Calculated properties

| crystal | functional | remark | W_sep [J/m²] |
|---|---|---|---|
| fcc Pd(110) grown on orthorhombic Ag2GeO3(001) | r2SCAN+rVV10 | this method failed a lab check: work of separation | 2.23 |